1. Sc4O4Se3 [Amm2]: DFT (r2SCAN) electron effective mass 0.19 mₑ
2. Ca8As5Cl [I-4]: r2SCAN+rVV10 shifted to the HSE06 gap long-wavelength index of refraction 2.78, clamped-ion dielectric permittivity ε(∞) 7.73, optical constant n at 589 nm 3.31, Δn(λ → ∞) 0.037, double refraction for 589 nm light 0.102, energy at which direct absorption first reaches 1 per micrometre 2.30 eV
3. Cs3MoReO8 [R3m]: DFT (r2SCAN) effective mass of electrons in the (001) plane 22 mₑ, electron effective mass along c 38 mₑ
4. Fe2(O2)F5 [Imma]: r2SCAN+U electron effective mass 0.54 mₑ
5. Y2ScPd2 [P4/mbm]: DFT (r2SCAN) Y 4d PDOS at EF (states/eV/Y atom) 0.83, Sc 3d PDOS at EF (states/eV/Sc atom) 1.09, Pd 4d PDOS at EF (states/eV/Pd atom) 0.11
6. (C2H10N2)Br2 [C2/m]: r2SCAN+SOC spin-splitting energy ΔE (VB) 0.00 meV, linear spin-splitting coefficient for holes 0.00 eV Å, SOC-induced conduction-band spin splitting 0.00 meV, SOC-induced spin-splitting parameter α (conduction band) 0.00 eV Å
7. YSc2AuO [P4/mmm]: DFT (r2SCAN) calculated band gap 0.0 eV
8. La2YAs2 [P4/mbm]: r2SCAN+rVV10 distance between the nearest yttrium and arsenic atoms 3.02 Å, distance between the nearest lanthanum and arsenic atoms 3.03 Å
9. LiBaTl4 [Cmcm]: DFT (r2SCAN) intraband plasma frequency 4.15 eV, root-mean-square Fermi velocity 6.51 ×10⁵ m/s, ρλ 20.0 ×10⁻¹⁶ Ω m², minimum plasma energy ħω_p 3.67 eV, largest intraband plasma frequency 4.88 eV, best-axis ρλ 15.5 ×10⁻¹⁶ Ω m²
10. LaScP [P4/nmm]: DFT (r2SCAN) ε′(633 nm) 3.6, imaginary part of the dielectric constant at a wavelength of 633 nm 11
11. La8SiTe4S3 [R-3m]: hybrid DFT (HSE06) calculated Eg (with SOC) 0.00 eV
12. KReCl6 [F-43m]: r2SCAN+rVV10 Re 5d PDOS at EF (states/eV/Re atom) 2.40, Cl 3p PDOS at EF (states/eV/Cl atom) 0.39
13. La2Au3Ga2 [Cmcm]: DFT (r2SCAN) ρλ product along the least favorable axis 28.0 ×10⁻¹⁶ Ω m²
14. AgGa2Te4 [P-42m]: r2SCAN+rVV10 mean ε2 over 800–2500 nm (interband only, no Drude term) 2.7
15. Ti6FeGa2 [P-62m]: DFT (r2SCAN) wavelength of the dip in reflectivity 440 nm, reflectivity at the dip 48 %
16. Ba12RhPd6 [R-3]: DFT (r2SCAN) intraband plasma frequency 1.81 eV, root-mean-square Fermi velocity 2.64 ×10⁵ m/s, ρλ 42.0 ×10⁻¹⁶ Ω m², minimum plasma energy ħω_p 1.67 eV, largest intraband plasma frequency 1.87 eV, best-axis ρλ 39.7 ×10⁻¹⁶ Ω m²